DFT (PBEsol) predicts that orthorhombic GeO8SiSn2 (Imm2) (remark: without LO-TO splitting) has a highest zone-center phonon frequency of 825 cm⁻¹.
DFT (PBEsol) predicts that trigonal Ga3PtSc2 (P3m1) (remark: without LO-TO splitting) has a highest zone-center phonon frequency of 254 cm⁻¹.
MACE-MPA-0 (machine-learned potential) gives tetragonal Fe4Pd5 (I4/mmm) (remark: without LO-TO splitting) a highest zone-center phonon frequency of 211 cm⁻¹.
DFT (PBEsol) gives monoclinic BGa3NP3 (Cm) (lattice parameters set to Ga3BNAs3 values) (remark: without LO-TO splitting) a highest zone-center phonon frequency of 733 cm⁻¹.
DFT (PBEsol) gives Pd5Ag3 (Cmmm) (-0.8% uniaxial strain along [010]) (remark: without LO-TO splitting) a highest zone-center phonon frequency of 214 cm⁻¹.
PET-OMAD-S (machine-learned potential) predicts that rhombohedral Al7As4P3 (R3m) (remark: without LO-TO splitting) has a highest zone-center phonon frequency of 447 cm⁻¹.
PET-MAD-S 1.6+D3(BJ) (machine-learned potential) gives tetragonal AuInTe2 (I-42d) (remark: without LO-TO splitting) a highest zone-center phonon frequency of 169 cm⁻¹.
HSE06 hybrid DFT gives monoclinic AgFO4SZn (C2/c) (remark: without LO-TO splitting) a highest zone-center phonon frequency of 1137 cm⁻¹.
PET-OMat-S (machine-learned potential) predicts that tetragonal HgMg2Zr2 (I4/mmm) (remark: without LO-TO splitting) has a highest zone-center phonon frequency of 249 cm⁻¹.
rVV10 predicts that La2SeF2Cl2 (R-3m) (-2.4% uniaxial strain along [1-100]) (remark: without LO-TO splitting) has a highest zone-center phonon frequency of 333 cm⁻¹.
r²SCAN+D3(BJ) predicts that AcAgOSe (P4/nmm) (+0.5% biaxial strain in the (110) plane) (remark: without LO-TO splitting) has a highest zone-center phonon frequency of 429 cm⁻¹.
rVV10 predicts that orthorhombic trifluorophosphine (PF3) (Ama2) (under 1 GPa pressure) (remark: without LO-TO splitting) has a highest zone-center phonon frequency of 775 cm⁻¹.
DFT (PBEsol) gives tetragonal Br4Cu2Zn (P-42m) (remark: without LO-TO splitting) a highest zone-center phonon frequency of 207 cm⁻¹.
DFT (PBEsol) gives orthorhombic IrNbZn (Cmcm) (remark: without LO-TO splitting) a highest zone-center phonon frequency of 265 cm⁻¹.
HSE06+D3 predicts that triclinic C2INO (P-1) (remark: without LO-TO splitting) has a highest zone-center phonon frequency of 2368 cm⁻¹.
DFT (PBEsol) gives cubic calcium silicofluoride (CaSiF6) (Fm-3m) (lattice parameters set to CaTiF6 values) (remark: without LO-TO splitting) a highest zone-center phonon frequency of 643 cm⁻¹.
PET-OMat-S (machine-learned potential) predicts that Cd3Zn2Te5 (R3m) (remark: without LO-TO splitting) has a highest zone-center phonon frequency of 176 cm⁻¹.
DFT (PBEsol) gives tetragonal Ag2MgS4Si (P-42m) (remark: without LO-TO splitting) a highest zone-center phonon frequency of 488 cm⁻¹.
PET-OMAD-S (machine-learned potential) gives trigonal C6Si5Ti (P3m1) (remark: without LO-TO splitting) a highest zone-center phonon frequency of 882 cm⁻¹.
DFT (PBEsol) gives orthorhombic As4MoTaW2 (Pmm2) (remark: without LO-TO splitting) a highest zone-center phonon frequency of 283 cm⁻¹.
DFT (PBEsol) gives Hf2MoNi (P4/mmm) (remark: doubtful: differences from other cells or methods may come from unequal k-meshes, smearings or other settings; without LO-TO splitting) a highest zone-center phonon frequency of 201 cm⁻¹.
DFT-LDA predicts that rhombohedral thallium tin triiodide (TlSnI3) (R-3) (remark: without LO-TO splitting) has a highest zone-center phonon frequency of 121 cm⁻¹.
DFT (PBEsol) predicts that ZrCdCu (P-6m2) (remark: without LO-TO splitting) has a highest zone-center phonon frequency of 196 cm⁻¹.
HSE06 hybrid DFT predicts that Y4HfRu (P4/mmm) (remark: without LO-TO splitting) has a highest zone-center phonon frequency of 195 cm⁻¹.